{"formula": "Na2ZnSnSe4", "sg": "I-42m", "xc": "r2SCAN", "volume [Å³/atom]": 24.3}
{"formula": "orthorhombic Mg5Ga6O14", "sg": "No. 51", "case": "temperature: 300", "xc": "r2SCAN", "mean lattice thermal conductivity with one isotope of each element at 300 K by the Boltzmann equation in r2SCAN [W/(m K)]": 14.48, "share of the heat-carrying phonons' scattering that is by four-phonon collisions at 300 K by the Boltzmann equation in r2SCAN [%]": 3.5, "free path beyond which half of the heat is carried at 300 K by the Boltzmann equation in r2SCAN [nm]": 36.9}
{"formula": "tetragonal Ag8BrCl", "sg": "No. 129", "xc": "rev-vdW-DF2", "density [g/cm³]": 8.08, "energy above competing phases [meV/atom]": 33, "states at Fermi level [per eV per atom]": 0.26}
{"formula": "rock-salt MgSe", "xc": "r2SCAN", "energy of formation [eV/atom]": -1.46, "experiment": "formation enthalpy -272 kJ/mol (NaCl type (B1), 298 K)"}
{"formula": "BaInTiNbO6", "sg": "R3m", "xc": "r2SCAN+rVV10", "computed band gap [eV]": 0.31}
{"formula": "Rb3ReO5", "sg": "P21/c", "xc": "r2SCAN", "energy of formation [eV/atom]": -1.94}
{"formula": "CdSc2O4", "sg": "Pnma", "xc": "r2SCAN", "shear modulus [GPa]": 67, "Young's modulus [GPa]": 179}
{"formula": "orthorhombic CdSbAs", "sg": "No. 24", "xc": "HSE06", "computed least direct gap [eV]": 1.28}